We ran r2SCAN+rVV10 on monoclinic Ce2SrRb3S6 in No. 12 and found that its heat of formation is -2.1 eV atom⁻¹.
When monoclinic TiZr2Mg3N6 in No. 12 is calculated with r²SCAN, the heat of formation is -1.6 eV atom⁻¹.
We ran r²SCAN on cubic Pd21Ce2Si6 in No. 225 and found that its heat of formation is -0.7 eV atom⁻¹.
When NiNb2O6 in P-1 is calculated with r2SCAN+U, the heat of formation is -2.6 eV atom⁻¹.
We ran r2SCAN+rVV10 on tetragonal Mn3La4Sb8 in No. 121 and found that its heat of formation is -0.9 eV atom⁻¹.
We ran r²SCAN on tetragonal Ga2ZnRu4Sc in No. 123 and found that its heat of formation is -0.3 eV atom⁻¹.
When monoclinic Nb7Te12 in No. 12 is calculated with r2SCAN+rVV10, the heat of formation is -0.5 eV atom⁻¹.
We ran r²SCAN on LaAl12 in I4/mmm and found that its heat of formation is -0.1 eV atom⁻¹.
When BaPd2GeSb in P4/nmm is calculated with r²SCAN, the heat of formation is -0.8 eV atom⁻¹.
We ran r2SCAN+rVV10 on CsAg2I3 in Pnma and found that its heat of formation is -0.8 eV atom⁻¹.
We ran r²SCAN on tetragonal In2ZnZr in No. 123 and found that its heat of formation is -0.4 eV atom⁻¹.
We ran r²SCAN on orthorhombic SrSbS3 in No. 62 and found that its heat of formation is -1.1 eV atom⁻¹.
We ran r²SCAN on MoRh2Pt4 in C2/m and found that its heat of formation is -0.2 eV atom⁻¹.
We ran r²SCAN on Sc7Rh2Bi2 in Imm2 and found that its heat of formation is -0.7 eV atom⁻¹.
When PdCu3 in I4/mmm is calculated with r²SCAN, the heat of formation is -0.1 eV atom⁻¹.
When monoclinic Sn7Cu4Ca3 in No. 12 is calculated with r²SCAN, the heat of formation is -0.3 eV atom⁻¹.
When triclinic MgH2F14As2 in No. 2 is calculated with r2SCAN+rVV10, the heat of formation is -2.4 eV atom⁻¹.
When rhombohedral P4N3Cl11 in No. 146 is calculated with r2SCAN+rVV10, the heat of formation is -0.8 eV atom⁻¹.
We ran r²SCAN on cubic CaZrF6 in Fm-3m and found that its heat of formation is -4.1 eV atom⁻¹.
We ran r2SCAN+U on orthorhombic FeGaO3 in Pna21 and found that its heat of formation is -1.9 eV atom⁻¹.
We ran r²SCAN on tetragonal Mg5Sc2Li in No. 139 and found that its heat of formation is 0.0 eV atom⁻¹.
When CuTeSCl in P21/c is calculated with r2SCAN+rVV10, the heat of formation is -0.4 eV atom⁻¹.
We ran r2SCAN+U on trigonal UInNaCl6 in No. 163 and found that its heat of formation is -1.9 eV atom⁻¹.
When tetragonal ZnRu4Zr5 in No. 123 is calculated with r²SCAN, the heat of formation is -0.6 eV atom⁻¹.
We ran r2SCAN+rVV10 on hexagonal CeLaH2Br4 in No. 187 and found that its heat of formation is -1.8 eV atom⁻¹.
Experimentally, Co3(AsO4)2 (phase not stated) has a formation enthalpy of -1864.3 kJ/mol (298.15 K). When Co3(AsO4)2 in I-4 is calculated with r2SCAN+U, the heat of formation is -1.4 eV atom⁻¹.
We ran r²SCAN on orthorhombic Ni5Ti in No. 65 and found that its heat of formation is -0.3 eV atom⁻¹.
When monoclinic AcBaBS4 in No. 11 is calculated with r²SCAN, the heat of formation is -1.9 eV atom⁻¹.
We ran r²SCAN on monoclinic Ni19Y3B10 in No. 12 and found that its heat of formation is -0.4 eV atom⁻¹.
We ran r²SCAN on In7Sn3 in C2/m and found that its heat of formation is 0.1 eV atom⁻¹.
We ran r²SCAN on orthorhombic AlZn3Sr2 in No. 69 and found that its heat of formation is -0.2 eV atom⁻¹.
When tetragonal AuCuCs2H6 in No. 139 is calculated with r²SCAN, the heat of formation is -0.2 eV atom⁻¹.